Formula, Symmetry, Functional, Colour CIELAB (L*), Colour CIELAB (a*), Colour CIELAB (b*), Colour CIELAB (C*)
Zn4Cu4Sr3, Immm, DFT-r2SCAN, 87, -1, 4, 4
Sr2Pd3Ag, R-3m, DFT-r2SCAN, 79, -4, 6, 7
Ga3Pt8La3, C2/m, DFT-r2SCAN, 78, 2, 2, 3
SmPd2Ga, Pnma, DFT-r2SCAN, 77, 1, 1, 2
Ga3Sr2, Fdd2, DFT-r2SCAN, 82, -2, 6, 6
La3NTeSe, P21/m, r2SCAN+rVV10, 49, -5, -7, 9
Pt2MnW, P4/mmm, DFT-r2SCAN, 80, 2, 0.00, 2
Sn8In3Ba3, Immm, DFT-r2SCAN, 83, 1, 2, 2
Sn4InAg15, P4/mmm, DFT-r2SCAN, 87, 10, 7, 12
Al2CuRu, P4/mmm, DFT-r2SCAN, 76, 4, 10, 10
Sn15Ca4Sr, P4/mmm, DFT-r2SCAN, 94, -1, 3, 3
Ga12HfY3, P4/mmm, DFT-r2SCAN, 86, -1, -1, 1